DFT results

[r²SCAN] Cu8AuZn4 [Pmm2]: volume-normalized absorption cross section of a small nanosphere in water (400–700 nm) = 23 μm²/μm³, volume-normalized absorption cross section of a small nanosphere in water (700–1350 nm) = 2.0 μm²/μm³
[r²SCAN] Sr3Mg7Ag2 [R-3m]: volume-normalized absorption cross section of a small nanosphere in water (400–700 nm) = 32 μm²/μm³, volume-normalized absorption cross section of a small nanosphere in water (700–1350 nm) = 2.8 μm²/μm³
[r²SCAN] YIrCuSi2 [I-4m2]: volume-normalized absorption cross section of a small nanosphere in water (400–700 nm) = 22 μm²/μm³, volume-normalized absorption cross section of a small nanosphere in water (700–1350 nm) = 5.8 μm²/μm³
[r²SCAN] Ca2Rh5AlP2 [P4/mbm]: volume-normalized absorption cross section of a small nanosphere in water (400–700 nm) = 19 μm²/μm³, volume-normalized absorption cross section of a small nanosphere in water (700–1350 nm) = 5.4 μm²/μm³
[r²SCAN] TiPtSi [Pnma]: volume-normalized absorption cross section of a small nanosphere in water (400–700 nm) = 14 μm²/μm³, volume-normalized absorption cross section of a small nanosphere in water (700–1350 nm) = 3.5 μm²/μm³
[r²SCAN] Mg2RhGa [P63/mmc]: volume-normalized absorption cross section of a small nanosphere in water (400–700 nm) = 23 μm²/μm³, volume-normalized absorption cross section of a small nanosphere in water (700–1350 nm) = 7.4 μm²/μm³
[r²SCAN] NiIr4In5 [P4/mmm]: volume-normalized absorption cross section of a small nanosphere in water (400–700 nm) = 19 μm²/μm³, volume-normalized absorption cross section of a small nanosphere in water (700–1350 nm) = 6.5 μm²/μm³
[r²SCAN] YAuSb2 [P4/nmm]: volume-normalized absorption cross section of a small nanosphere in water (400–700 nm) = 12 μm²/μm³, volume-normalized absorption cross section of a small nanosphere in water (700–1350 nm) = 4.9 μm²/μm³
[r²SCAN] Tc2N [P63/mmc]: volume-normalized absorption cross section of a small nanosphere in water (400–700 nm) = 7.0 μm²/μm³, volume-normalized absorption cross section of a small nanosphere in water (700–1350 nm) = 4.0 μm²/μm³
[r²SCAN] ScNiPt2 [P4/mmm]: volume-normalized absorption cross section of a small nanosphere in water (400–700 nm) = 8.7 μm²/μm³, volume-normalized absorption cross section of a small nanosphere in water (700–1350 nm) = 3.2 μm²/μm³
[r²SCAN] Y4ZnSe3 [Pm-3m]: volume-normalized absorption cross section of a small nanosphere in water (400–700 nm) = 26 μm²/μm³, volume-normalized absorption cross section of a small nanosphere in water (700–1350 nm) = 11 μm²/μm³
[r²SCAN] ScMgZrCu [P4mm]: volume-normalized absorption cross section of a small nanosphere in water (400–700 nm) = 18 μm²/μm³, volume-normalized absorption cross section of a small nanosphere in water (700–1350 nm) = 4.6 μm²/μm³